DFT results

| Compound | Symmetry | Theory | Calculated energy band gap [eV] |
|---|---|---|---|
| YCuZn3Te5 | P3m1 | HSE06 | 1.11 |